First-principles data

- α-Mn2GeO4: r2SCAN+U total magnetic moment per atom 0.0 Bohr magnetons per atom
- wurtzite AlAs (P63mc), (10-10) surface: r²SCAN (remark: on (10−10), next to Al and As) r2SCAN activation energy for H2 dissociation from the gas phase 0.812 eV, DFT-r2SCAN transition-state energy for bond cleavage in H2 0.81 eV, energy of dissociatively adsorbed H2 with adjacent fragments, using the r²SCAN functional -0.42 eV
- C6O2F4 (P2_1/c): r2SCAN+rVV10 total magnetic moment per atom 0.0 Bohr magnetons per atom
- Na2NiCrF7 (Imma): r2SCAN+U bulk elastic modulus 68 GPa
- Zr3Ru4In(11-20) slab (R-3m): PET-MAD, on structures that it relaxed and DFT didn't (remark: on (11−20), O next to Zr, H to Ru) dissociation barrier of adsorbed H2O (MLIP, on MLIP-relaxed structures) 0.32 eV, transition-state energy for H2O dissociation (MLIP energies and geometries) -0.68 eV
- La3ScO (Pm-3m): r2SCAN+rVV10 shear modulus G 32 GPa, modulus of elasticity 81 GPa
- Pt2PdSi (Pnma): r²SCAN bulk elastic modulus 207 GPa
- Mn2Fe3Al3 (Cm), (112) surface: r²SCAN surface energy per unit area 1.8 J m⁻²
- Cu2SiTe2Se(112) slab (Imm2): r2SCAN+rVV10 surface energy per unit area 0.5 J m⁻²
- Zn2GeS4(101) slab (I-42m): RPBE energy of hydrogen adsorption with the revised Perdew–Burke–Ernzerhof (RPBE) functional 0.79 eV
- delafossite AgScO2 (R-3m), (11-20) surface, against: GaN: HSE06, as a correction to r2SCAN E_vac − E_VBM (HSE06) 5.52 eV, HSE06 electron affinity 1.98 eV
- Ba3WN4 (Pbca): r2SCAN+rVV10 shear modulus G 23 GPa, modulus of elasticity 60 GPa